DFT results

[PET-MAD-S 1.6 (machine-learned potential)] LiScTe2 (P-3m1): volume per atom = 25.9 Å3/atom